formula & symmetry & case & theory & remark & result & experimental value \\
\hline
cubic ZnPd$_{2}$Ag & Fm$\bar{3}$m & in the unit cell of MgPd$_{2}$Ag & OFR2 & - & computed band gap 0.00 eV & - \\
monoclinic ordered Ge$_{1.5}$Si$_{1.5}$C & Pm & +1.5% biaxial strain parallel to (001), zero out-of-plane strain & r²SCAN & - & mean distance to the nearest neighbour 2.006 Å; shortest distance from C to its first shell of neighbours 1.580 Å; longest distance from C to its first shell of neighbours 1.580 Å & - \\
orthorhombic Ca$_{2}$SiSe$_{4}$ & Cmmm & - & r²SCAN & - & volume 27.2 Å³/atom & - \\
monoclinic VF$_{4}$ & P2$_{1}$/c & antiferromagnetic order between adjacent (001) planes & r²SCAN & - & largest spin moment on one atom 0.967 μB & - \\
tetragonal Y$_{2}$BiS$_{2}$ & I4/mmm & - & WC & - & volume 26.6 Å³/atom & - \\
Mg3Pt2In2 & R-3m & - & optB88-vdW & doubtful: it includes the strain energy of another functional's geometry & formation energy -0.59 eV/atom & - \\
tetragonal Au$_{2}$ZnO$_{4}$ & I4$_{1}$/a & - & r²SCAN & - & volume 12.0 Å³/atom & - \\
orthorhombic MnFe$_{4}$PdPt$_{2}$ & Pmmm & - & r²SCAN & - & net magnetic moment 2.12 μB/atom & - \\
VNi5Cu2 & I4/mmm & -1.2% biaxial strain in the (001) plane & MACE-MPA-0 (machine-learned potential) & - & energy relative to the unstrained cell 2.818 meV/atom; mean in-plane stress, positive in tension -3.397 GPa & - \\
trigonal Sc$_{3}$TiSn$_{2}$N$_{2}$ & P3m1 & +1.6% (0001) biaxial strain & SevenNet-l3i5 (machine-learned potential) & - & energy relative to the unstrained cell 5.721 meV/atom; mean in-plane stress, positive in tension 3.412 GPa & - \\
rhombohedral ordered Ga$_{2}$Si$_{1.5}$Ge$_{0.5}$O$_{7}$ & R$\bar{3}$m & - & r²SCAN & - & mean electron effective mass 0.29 m_e & - \\
MoZn2 & Cmcm & - & PET-OMat-S (machine-learned potential) & without LO-TO splitting & highest zone-center phonon frequency 236 cm-1 & - \\
orthorhombic LaPdPb$_{2}$ & Cmcm & in the unit cell of LaPdSn$_{2}$ & HSE & doubtful: the k-mesh, or the interpolation on it, may be too coarse & density of states within about 0.2 eV of the Fermi level 0.375 states/eV per atom & - \\
trigonal Ni$_{4}$Cu$_{5}$In$_{3}$ & P3m1 & - & MACE-MPA-0 (machine-learned potential) & without LO-TO splitting & highest zone-center phonon frequency 205 cm-1 & - \\
rhombohedral B$_{2}$Al$_{5}$As$_{4}$Sb$_{3}$ & R3m & - & r²SCAN & - & lattice constant a 3.990 Å; lattice constant c 69.39 Å; density 4.278 g/cm³; mean distance to the nearest neighbour 2.395 Å & - \\
Ba3CaSi2O9 & P-3m1 & - & GGA-PBEsol & - & volume 12.6 Å³/atom & - \\
orthorhombic InBi$_{3}$Se$_{2}$Te$_{4}$ & Imm2 & - & r²SCAN & - & formation energy -0.12 eV/atom & - \\
CoNi3GeSi3 & R3 & -1.5% biaxial strain in the (0001) plane & DFT-LDA & - & computed band gap 0.00 eV & - \\
rhombohedral Nb$_{4}$TiC$_{5}$ & R$\bar{3}$m & - & GGA-PBEsol & - & volume 10.8 Å³/atom & - \\
tetragonal LaBiAl$_{2}$O$_{6}$ & P4/mmm & - & r²SCAN+rVV10 & doubtful & hole mass (harmonic mean over directions) 1.218 m_e & - \\
Pb2MnWO6 & P21/c & - & HSE & not the ground state & formation energy -1.69 eV/atom & - \\
Fe3C & R-3c & - & MVS & - & net magnetic moment 1.78 μB/atom & Fe3C (cementite, Pnma): saturation moment per atom 1.2 μB (291 K, average per Fe atom at 18 C) \\
orthorhombic PtPdSi & Amm2 & +1.5% uniaxial deformation along [100] & TPSS & - & density of states within about 0.2 eV of the Fermi level 0.220 states/eV per atom & - \\
AuCu3-type PuPt$_{3}$ & - & - & HSE & doubtful & density of states within about 0.2 eV of the Fermi level 0.606 states/eV per atom; spin polarisation near the Fermi level 89.54 %; largest spin moment on one atom 4.220 μB & - \\
C6H14N4O6 & P21/c & +4.5% biaxial strain in the (100) plane & rVV10 & doubtful & mean electron effective mass 7.30 m_e & - \\
orthorhombic Ta$_{6}$W$_{5}$Co & Immm & - & GGA-PBEsol & - & lowest optical phonon at the zone centre (negative if imaginary) 110.8 cm⁻¹ & - \\
Cs2NaScCl6 double perovskite & Fm-3m & +2% biaxial strain in the (001) plane, other dimensions held & mBEEF & - & energy relative to the unstrained cell 2.675 meV/atom; mean in-plane stress, positive in tension 0.998 GPa & - \\
tetragonal Fe$_{3}$Pt$_{4}$Cu & P4/mmm & - & EAM (force field) & - & bulk modulus 209 GPa & - \\
tetragonal SrPt$_{2}$As & I$\bar{4}$2d & - & GGA-PBEsol & - & formation energy -0.61 eV/atom & - \\
Ti2AlC MAX phase & P63/mmc & -2% uniaxial strain along [0001] & MS-PBEl & - & computed band gap 0.00 eV & unstrained Ti2AlC (MAX phase, P63/mmc): band gap 0 eV (a metal, no gap) \\
cubic PbNbO$_{3}$ & Pm$\bar{3}$m & - & HSE & doubtful: it includes the strain energy of another functional's geometry & formation energy -2.02 eV/atom & - \\
Ta2CrCu & P4/mmm & - & HISS & - & bulk modulus 215 GPa & - \\